First-principles data

La2Pd2Pt2AgGa3 (space group I212121) / optB88-vdW / calculated band gap: 0.0 eV
ordered YCuGe0.5Sn0.5(11-20) slab (space group #156), t_film = 6.5 Å / BEEF-vdW / work function: 4.3 eV
CdI2 (space group R-3m), sheet, 3 layers / r2SCAN+D3(BJ)-ATM / electron effective mass: 0.49 m_e
Co5 Ga6 Ni1(010) slab (space group #65), t_film = 12.0 Å / DFT (PBEsol) / magnetic moment: 0.0 μB/atom
ZrSSe (space group P3m1), Cl substituting for Se (site 5 of 5), 1 in 15 / DFT (r2SCAN) (remark: doubtful: it includes the strain energy of another functional's geometry) / substitution energy: -0.6 eV
ordered In0.5Al0.5P0.5Sb0.5(010) slab (space group #9), t_film = 17.0 Å / TASK / ionization potential: 5.2 eV
Al1 Co2 W1(110) slab (space group #123), t_film = 3.8 Å / DFT (LDA) (remark: doubtful: it includes the strain energy of another functional's geometry) / surface energy: 3.1 J/m2
Cu2 Mg1 S3 Se1 Si1 (space group #8), Cl-for-S substitution (ClS) (site 1 of 2), substituted fraction x = 1/15 / GW (G0W0@r2SCAN) / calculated widest gap near the Fermi level: 1.371 eV / calculated gap between filled and empty levels: 1.371 eV